Computed values

Formula; Case; Method; Remark; Initial-state In 1s core-level shift (CLS) from the mean In binding energy in the defect-free film [eV]; Change in the atom's initial-state In 1s binding energy on introducing the defect [eV]
low-density a-InGaZnO4 (ρ = 5.24 g/cm³); "In atom (with a share of the trapped electrons; neighbours O at 2.06, 2.09 and 2.25 Å; nearest metal In at 2.76 Å; 2.13 Å from the defect) at an O vacancy holding one H (charge -1; as H on metal; the missing O was bonded to 2 In and 2 Zn; nearest metals In at 1.5 Å, In at 2.1 Å, Zn at 2.5 Å, Zn at 2.6 Å and Ga at 3.9 Å)"; r2SCAN; "not checked against measurements; a learned potential made the glass; metals trap two of the electrons, and in HSE06 such forms are almost never as stable as charge +1; without the cell's charged background, about 0.2 eV higher per unit of positive charge; with the core hole its sign may differ"; 0.61; -0.51